Simulation summary

[PBEsol] cubic Fe₂Nb (Fd3̄m): a-axis length = 6.689 angstrom